First-principles data

alpha-Al2O3 [R-3c], Ga on Al's site next to interstitial Cu, charge +3, spin 1, about C1 symmetry, nucleus: Al with 6 O at 1.80 to 1.99 Å and 1 Cu at 2.28 Å, 2.28 Å from the atom with the most spin / HSE06 hybrid DFT (remark: the isotropic part lacks core polarization) / ²⁷Al Fermi contact coupling A$_{iso}$: -5.90 MHz / axial part b of the aluminum-27 hyperfine interaction (A∥ = A$_{iso}$ + 2b): 0.63 MHz